Simulation summary

- ordered Mg₀.₂₅Zn₀.₇₅ (P6₃/mmc, no. 194): MACE-MPA-0 (machine-learned potential) (remark: doubtful: the cell and its end members may not have kept one structure) mixing enthalpy (reference states: Zn and Mg, both in space group P63/mmc) -66.49 meV atom⁻¹